Simulation summary

Compound	System	Method	Remark	Result
Si3H8 adsorbed on Si-terminated NbSi2(10-12) precovered with 16.3 F per nm²	1.53 nm² cell	RPBE//rev-vdW-DF2	the same calculation in rev-vdW-DF2 missed its lab check on clean surfaces; the surface itself rearranges; the layer rearranges into a lower form than its reference; it may split as it lands; an adsorbed state may be short-lived; the layer has a lower arrangement that the search missed; may include a further rebuilding of the surface; it binds differently on the clean surface	shift in adsorption energy vs. the clean surface (positive if weaker) 0.63 eV
clean CoO(100)	top Co atom (originally bonded to 5 O) carrying 2 CH3COO (the surface has 2 H on its O atoms), lateral cell area of 1.42 nm²	r²SCAN+rVV10	-	net Bader charge on the Co atom 1.23 e; total Bader charge of the ligands -1.47 e; displacement of the Co atom away from the surface 0.75 angstrom; shortest cobalt–surface bond length 1.89 angstrom; number of surface bonds retained by the Co atom 2
cleavage of CH₃N(CH₂)CH₃* into CH₃N(CH)CH₃* + H* on a D0₂₃ ZrAl₃(110) slab terminated by Al	-	rev-vdW-DF2	not checked against measurements	ΔrE for separately adsorbed species 0.83 eV
monolayer PtSSe on monolayer SnS₂, Se-Pt-S from the bottom, in AbC AbC stacking	stacking written from the bottom layer up, anion sites capitalized, lattice mismatch fully accommodated by strain	rev-vdW-DF2 with spin-orbit coupling	not checked against measurements	VBM relative to the vacuum level above (at 0.41 of the way from Γ to K) -6.435 eV; VBM weight on layer 1 from the bottom 2 %; VBM weight on layer 2 from the bottom 98 %; CBM at M vs. vacuum (top surface) -6.131 eV; wavefunction weight on layer 1 from the bottom at the conduction band edge Ec 92 %; wavefunction weight on layer 2 from the bottom at the conduction band edge Ec 8 %